MgZnSe2 [R-3m] (-1% uniaxial strain along [0001]) was studied in HSE06@PBE, where its calculated Eg^dir equals 1.424 eV.

ordered Ge0.5Sn0.5O2 [F-43m] was studied in PBE0, where its calculated Eg^dir equals 4.641 eV.

Within DFT-PBE, GaNO4 [P3221] (in the AlNO4 lattice) is found to have a calculated Eg^dir of 3.943 eV.

Within GW (G0W0 from PBE), Li2TaNbO6 [R-3] (+3.6% biaxial strain parallel to (0001)) is found to have a calculated Eg^dir of 3.935 eV.